Within r2SCAN+SOC, In substituting for Cd (site 5 of 6) in Cd2SSe in Pmm2 (1 in 16) (remark: doubtful: it includes the strain energy of another functional's geometry) is found to have a substitution energy of 0.9 eV.
Within DFT-PBEsol, Ni substituting for Rh in LiScRhSb in F-43m (1 in 8) is found to have a substitution energy of 1.6 eV.
Within DFT-PBEsol, Ag substituting for Au in CoAuSn6 in R-3 (1 in 4) is found to have a substitution energy of 0.6 eV.
Within mBEEF, a Cd-for-Ag substitution in Ru₆CoAg in P4/mmm, #123 (1/4 substitution) (remark: doubtful: it includes the strain energy of another functional's geometry) is found to have a substitution energy of 0.0 eV.
Within PET-OMat-S (machine-learned potential), an Al-for-Hg substitution in Hg₄ZnSeTe₄ in I4̄, #82 (1/12 substitution) is found to have a substitution energy of -0.7 eV.
An As-for-P substitution (site 1 of 2) in Al₃P₂Sb in P3m1, #156 (1/18 substitution) was studied in PET-MAD-S 1.6 (machine-learned potential), where its substitution energy equals 0.1 eV.
Within DFT-HSE06, a Ge-for-Si substitution (6-fold site) in BaSi₄O₉ in P6̄c2, #188 (1/8 substitution) (remark: doubtful: it includes the strain energy of another functional's geometry) is found to have a substitution energy of 3.1 eV.
A Ta-for-Ti substitution in MgTiPd in P4/nmm, #129 (1/8 substitution) was studied in vdW-DF-cx (remark: doubtful: it includes the strain energy of another functional's geometry), where its substitution energy equals 0.4 eV.
Within r2SCAN+D3(BJ), a Sn-for-Ga substitution in GaVO₄ in Cmcm, #63 (1/6 substitution) is found to have a substitution energy of 1.8 eV.
An O-for-C substitution in Zr₃CN₂ in P6̄m2, #187 (1/6 substitution) was studied in DFT-PBEsol, where its substitution energy equals -4.6 eV.
Within TM, C substituting for N (next to 4 Ga) in Ga4AlN5 in Imm2 (1 in 25) (remark: doubtful: it includes the strain energy of another functional's geometry) is found to have a substitution energy of 3.6 eV.
A Pd-for-Pt substitution (4-fold site) in Y₂FePt₃Ge₄ in P4̄m2, #115 (1/12 substitution) was studied in DFT-PBEsol, where its substitution energy equals 0.3 eV.
Within DFT-PBEsol, a Cu-for-Zn substitution (next to 2 Zn) in Sr₃Zn₃Ga in P1̄, #2 (1/12 substitution) is found to have a substitution energy of 0.3 eV.
A Bi-for-S substitution in Pb₇S₂Se₅ in C2/m, #12 (1/6 substitution) was studied in DFT-r2SCAN, where its substitution energy equals 2.5 eV.
Within r2SCAN+D3(BJ)-ATM, a Mo-for-Ag substitution (5-fold site) in Ag₆GeSO₈ in I4₁/amd, #141 (1/12 substitution) (remark: doubtful: the run may have ended in a false, metastable or unconverged electronic or spin state) is found to have a substitution energy of 0.4 eV.
Within MS-PBEl, Re substituting for Zr in ZrO2 in P42/nmc (1 in 16) (remark: doubtful: it includes the strain energy of another functional's geometry) is found to have a substitution energy of 9.1 eV.
Rb substituting for Ba in cubic perovskite BaNbO3 in Pm-3m (1 in 8) was studied in SevenNet-0 (machine-learned potential), where its substitution energy equals 1.6 eV.
Within DFT-HSE06, Be substituting for Si in stishovite (SiO2) in P42/mnm (1 in 16) (remark: doubtful: it includes the strain energy of another functional's geometry) is found to have a substitution energy of 7.3 eV.
An O-for-S substitution in AgSbS in Pnma, #62 (1/8 substitution) was studied in MACE-MPA-0 (machine-learned potential), where its substitution energy equals -0.8 eV.
Within HSE06+D3(BJ), a Cl-for-Se substitution (6-fold site) in rhombohedral Bi₂Se₃ (1/21 substitution) is found to have a substitution energy of 0.0 eV.
A P-for-As substitution (9-fold site) in CaRh₆As₄ in P6̄m2, #187 (1/12 substitution) was studied in DFT-PBEsol, where its substitution energy equals -0.9 eV.
Within MS1, a B-for-C substitution in MgZr₃C₂ in P6₃/mmc, #194 (1/12 substitution) (remark: doubtful: it includes the strain energy of another functional's geometry) is found to have a substitution energy of 1.0 eV.
Within r2SCAN+D3(BJ), an O-for-N substitution (site 1 of 3) in YSc₃In₂N₆ in C2, #5 (1/18 substitution) (remark: doubtful: it includes the strain energy of another functional's geometry) is found to have a substitution energy of -2.2 eV.
Within MACE-MPA-0 (machine-learned potential), a Zr-for-Ti substitution in Ti₃NbN₄ in Pm3̄m, #221 (1/12 substitution) is found to have a substitution energy of 0.4 eV.